First-principles data

| Compound | Symmetry | Case | Functional | Remark | Substitution energy [eV] |
|---|---|---|---|---|---|
| AuPt3 | Pm-3m | substitutional Co impurity at the Au site (CoAu), on 1 of 8 sublattice sites | r2SCAN meta-GGA | - | -0.74 |
| ScZr2As | Cmcm | Sb substituting for As, 1 in 6 | r²SCAN+SOC | doubtful: it includes the strain energy of another functional's geometry | 1.17 |
| AlGaInSb3 | P3m1 | substitutional Ge impurity at the In site (GeIn) (site 1 of 2), on 1 of 6 sublattice sites | r2SCAN meta-GGA | doubtful | 1.06 |
| Nb5Si3 | Fmmm | substitutional Cr impurity at the Nb site (CrNb) (4-fold site), on 1 of 20 sublattice sites | mBEEF | doubtful: it includes the strain energy of another functional's geometry | 0.83 |
| BiPtSe | P213 | substitutional Pb impurity at the Bi site (PbBi), on 1 of 8 sublattice sites | vdW-DF-cx | doubtful: it includes the strain energy of another functional's geometry | -0.07 |
| Al6PtLa2Si4 | R-3m | substitutional Sn impurity at the Si site (SnSi) (site 1 of 2), on 1 of 16 sublattice sites | MS1 | doubtful: it includes the strain energy of another functional's geometry | 0.49 |
| ordered Ga0.8Al0.2Sb | I-4m2 | substitutional Te impurity at the Sb site (TeSb) (site 1 of 3), on 1 of 15 sublattice sites | r2SCAN meta-GGA | - | 0.57 |
| TiZr2Si2 | P4/mbm | substitutional Sc impurity at the Ti site (ScTi), on 1 of 6 sublattice sites | HSE06 hybrid DFT | - | 0.13 |
| BiAlSr2O6 | P21/c | substitutional Ge impurity at the Al site (GeAl), on 1 of 4 sublattice sites | PET-MAD-S 1.6+D3(BJ) (machine-learned potential) | - | 3.15 |
| MoVC | Pca21 | substitutional B impurity at the C site (B_C), on 1 of 8 sublattice sites | HSE06 hybrid DFT | doubtful: it includes the strain energy of another functional's geometry | 0.39 |
| AlZr3N | Cmcm | substitutional Ti impurity at the Zr site (TiZr) (14-fold site), on 1 of 18 sublattice sites | r²SCAN+SOC | doubtful: it includes the strain energy of another functional's geometry | 0.40 |
| GaCoMn2 | F-43m | substitutional vanadium impurity at the Co site, on 1 of 8 sublattice sites | r²SCAN+rVV10 | doubtful | -0.21 |
| ordered Hg0.5Zn0.5S0.5Te0.5 | P2 | substitutional Sb impurity at the Te site (SbTe) (next to 1 Hg and 3 Zn), on 1 of 6 sublattice sites | rVV10 | - | 1.12 |
| Pd7InGe2 | Fmmm | As substituting for Ge, 1 in 6 | r²SCAN+SOC | doubtful: it includes the strain energy of another functional's geometry | 0.22 |
| ZrTe3 | P21/m | substitutional Se impurity at the Te site (SeTe) (site 3 of 3), on 1 of 24 sublattice sites | rMS-RPBEl | doubtful: it includes the strain energy of another functional's geometry | -0.06 |
| Ni5Ta | Cmmm | substitutional Sc impurity at the Ta site (ScTa), on 1 of 6 sublattice sites | BEEF-vdW | doubtful: it includes the strain energy of another functional's geometry | -0.28 |
| hexagonal ZrO | P-62m | substitutional B impurity at the O site (BO), on 1 of 18 sublattice sites | BEEF-vdW | doubtful: it includes the strain energy of another functional's geometry | 5.33 |
| NiTi2 | Fd-3m | substitutional Pd impurity at the Ni site (PdNi), on 1 of 8 sublattice sites | SevenNet-0 (machine-learned potential) | - | -0.40 |
| CaGe2O5 | P-1 | substitutional Ti impurity at the Ge site (TiGe) (site 2 of 3), on 1 of 12 sublattice sites | HSE06 hybrid DFT | - | -4.73 |
| Al2GaBAs4 | R3m | substitutional Sn impurity at the Ga site (SnGa), on 1 of 4 sublattice sites | DFT-LDA | doubtful: it includes the strain energy of another functional's geometry | 1.49 |
| Al4FeMn3 | P4/mmm | substitutional Os impurity at the Fe site (OsFe), on 1 of 4 sublattice sites | DFT (PBEsol) | - | 0.26 |
| TaMo2VS8 | Pmm2 | substitutional Cr impurity at the Mo site (Cr_Mo) (site 2 of 2), on 1 of 4 sublattice sites | DFT-LDA | doubtful: it includes the strain energy of another functional's geometry | 0.95 |
| Pd5YTe | P4/mmm | substitutional La impurity at the Y site (LaY), on 1 of 4 sublattice sites | DFT-LDA | doubtful: it includes the strain energy of another functional's geometry | 0.71 |
| PdPtFe5Mn | Amm2 | substitutional Ir impurity at the Pt site (IrPt), on 1 of 4 sublattice sites | r2SCAN meta-GGA | - | 0.20 |
| 2H-NbSe2 | - | substitutional Te impurity at the Se site (TeSe), on 1 of 16 sublattice sites | rVV10 | doubtful: the cell isn't fully relaxed | 0.66 |
| Bi3Sr5 | P63/mcm | substitutional Ge impurity at the Bi site (GeBi), on 1 of 12 sublattice sites | r²SCAN+SOC | doubtful: it includes the strain energy of another functional's geometry | 1.08 |
| BaPbHf2O6 | Amm2 | Nb substituting for Hf, 1 in 6 | MACE-MPA-0 (machine-learned potential) | - | 2.81 |
| SrP4 | P-1 | Ca substituting for Sr, 1 in 6 | HSE06 hybrid DFT | - | -0.03 |
| AgPt3 | P-6m2 | substitutional Mg impurity at the Ag site (MgAg), on 1 of 9 sublattice sites | DFT (PBEsol) | - | -1.75 |
| Sb2AsSe2 | C2/m | substitutional P impurity at the Sb site (PSb) (3-fold site), on 1 of 12 sublattice sites | rVV10 | - | 0.46 |
| Rb2Sb2SSe3 | P1 | Bi substituting for Se (site 2 of 3), 1 in 12 | HSE06 hybrid DFT | - | 2.25 |
| In3AuCo | P3m1 | substitutional Sn impurity at the In site (SnIn) (9-fold site), on 1 of 18 sublattice sites | HSE06 hybrid DFT | - | 0.10 |